compound & symmetry & system & method & calculated band gap [eV] & observed \\
\hline
hexagonal HfSi2 (11-20) & P6222, No. 180 & 10.6 Å slab & HSE06 & 0.00 & bulk HfSi2 (Cmcm): band gap 0 eV (metallic, no gap) \\
CaMnIrGe2 & I-4m2 & (100) surface, 6.0 Å film & LDA & 0.00 & - \\
tetragonal Li3PS4 & I-42m, No. 121 & - & HSE06 & 4.06 & - \\
hexagonal Zn3YMg3 (0001) & P63/m, No. 176 & 9.1 Å slab & r2SCAN-L & 0.00 & - \\
CoNi4Al5 & C2/m & (100) surface, 11.7 Å film & r2SCAN & 0.00 & - \\
rhombohedral Al3Mo2V2 (0001) & R-3m, No. 166 & 6.1 Å slab & PBEsol+SOC & 0.00 & - \\
rhombohedral V2ZrTa3Hf3 & R3, No. 146 & - & PBEsol & 0.00 & - \\
hexagonal In2PdIrMg4 (11-20) & P-6m2, No. 187 & 11.5 Å slab & HSE06 & 0.00 & - \\